First-principles data

Formula & Symmetry & System & Theory & Remark & Highest zone-center phonon frequency [cm-1] & experiment \\
\hline
GaS & - & two-dimensional crystal, biaxial strain ε_∥ = +3% & DFT-PBEsol & doubtful; without LO-TO splitting & 347 & - \\
hcp Cd & - & uniaxially strained by +1.5% along [112̄0] & DFT-PBE & without LO-TO splitting & 125 & - \\
Hf₂CTa & No. 44 & - & MACE-MPA-0 (machine-learned potential) & without LO-TO splitting & 444 & - \\
α-cristobalite GeO2 & P41212 & - & DFT-PBEsol & without LO-TO splitting & 908 & GeO2 (rutile, P42/mnm): highest zone-centre phonon 870 cm⁻¹ (single crystal, B2g, Raman) \\